With DFT-r2SCAN, we obtain for tetragonal Ni$_{5}$S$_{4}$ (#121) a (ρλ)_max (worst transport axis) of 15.6 ×10⁻¹⁶ Ω m² and a spin polarization of the current of 0.0 %.

Calculations on C15H12ClF2N3O3 (P-1) with r2SCAN+rVV10 yield a C 2p electron count per atom (filled states) of 2.5, a carbon 2p band centre (filled states only, valence band top at zero) of -5.80 eV, a H 1s electron count per atom (filled states) of 0.7, a hydrogen 1s band centre (filled states only, valence band top at zero) of -5.66 eV, an O 2p electron count per atom (filled states) of 4.4 and an oxygen 2p band centre (filled states only, valence band top at zero) of -3.99 eV.

With DFT-HSE06, we obtain for orthorhombic GaO (#44) a theoretical smallest direct band-gap energy E$_{g}$,dir of 2.84 eV and a theoretical E$_{g}$ (with SOC) of 2.82 eV.

Calculations on SrTiF6 (Fm-3m) with r2SCAN shifted to the HSE06 gap yield a zero-frequency electronic refractive index of 1.41, an optical permittivity ε$_{opt}$ of 1.99, a refractive index n (λ = 589 nm) of 1.42, an Abbe value of 53, a photon energy at which the direct absorption coefficient reaches 1 μm⁻¹ of 7.30 eV and a theoretical E$_{onset}$ − E$_{g}$ of 0.14 eV.

Calculations on monoclinic SrMgF$_{4}$ (#14) with DFT-r2SCAN yield a theoretical smallest direct band-gap energy E$_{g}$,dir of 7.81 eV.

Calculations on tetragonal MoRu$_{3}$Si$_{2}$ (#123) with DFT-r2SCAN yield a cell volume per atom of 13.1 A^3/atom.

With r2SCAN+rVV10, we obtain for cubic La$_{3}$Au$_{3}$Sb$_{4}$ (#220) a shear modulus of 42.6 GPa, a modulus of elasticity in tension of 109 GPa, a Poisson's ratio σ of 0.28, a theoretical density of 9.47 g/cm3, a bulk modulus B of 81.9 GPa and an A^U of 0.01.

With DFT-r2SCAN, we obtain for ThPaSbN2 (I4mm) a minimum protactinium–nitrogen bond distance d$_{min}$ of 2.25 Å, a minimum thorium–nitrogen bond distance d$_{min}$ of 2.38 Å and a minimum protactinium–antimony bond distance d$_{min}$ of 3.45 Å.

Calculations on RaHfSe3 (C2/m) with r2SCAN+rVV10 yield an energy above the convex hull of 0.0 meV atom⁻¹, a cohesive energy (E$_{coh}$) of 5.18 eV/atom, a theoretical density of 7.33 g/cm3 and a ΔE$_{f}$ with SOC of -1.888 eV/atom.

Calculations on the 193Ir nuclear gamma resonance (NGR) spectrum of monoclinic NiRu$_{2}$Ir$_{2}$ (#15) with DFT-r2SCAN yield an isomeric shift of iridium referred to Ir metal of 0.78 mm/s.

Calculations on monoclinic HoMo$_{2}$SbO$_{9}$ (#15) with DFT-r2SCAN yield a formation enthalpy of -2.40 eV/atom.

With r2SCAN+U+rVV10, we obtain for triclinic K$_{6}$Fe$_{3}$Br$_{14}$ (#1) a cell volume per atom of 32.0 A^3/atom.